[DFT-HSE06] amorphous InGaZnO4 with an amorphous SiO2 overlayer (model #2), Si atom (bonded to 4 O at 1.57 to 1.78 Å; 1.9 Å from the defect's centre; 5.1 Å into the amorphous SiO2 from the interface) at an O vacancy (charge +2; 5.7 Å into the amorphous SiO2 from the interface) in a stack (remark: one small model of the interface; atoms move off their sites): IAO-derived net atomic charge q(Si) in the ground state = 1.85 e
[DFT-HSE06] SiO2-on-GaN heterostructure with (1-100) substrate orientation, Si atom (bonded to 3 O at 1.61 to 1.66 Å and 1 Ga at 2.52 Å; 2.1 Å from the defect's centre; 1.1 Å into the amorphous SiO2 from the interface) at an N vacancy (charge -1; 0.6 Å into the GaN from the interface) in a stack (remark: one small model of the interface): IAO-derived net atomic charge q(Si) in the ground state = 1.43 e
[DFT-HSE06] orthorhombic HfO2(100) on amorphous SiO2, Si atom (bonded to 4 O at 1.60 to 1.67 Å; 2.3 Å from the defect's centre; 1.7 Å into the amorphous SiO2 from the interface) at interstitial H (charge +1; 1.4 Å into the amorphous SiO2 from the interface) in a stack (remark: one small model of the interface): IAO-derived net atomic charge q(Si) in the ground state = 1.82 e
[DFT-HSE06] Si3N4 on Si(001), Si atom (bonded to 4 Si at 2.30 to 2.48 Å; 3.5 Å from the defect's centre; 2.6 Å into the Si from the interface) at an N dangling bond (backed by two Si) with added H (charge +2; 0.1 Å into the amorphous Si3N4 from the interface) in a stack (remark: one small model of the interface; includes a wider rearrangement of the stack): IAO-derived net atomic charge q(Si) in the ground state = -0.10 e